DFT-LDA run on Au₂CoSn (#225) finished: E_form = 0.21 eV per atom
DFT (PBEsol) run on Co₂Pd (#187) finished: E_form = 0.10 eV per atom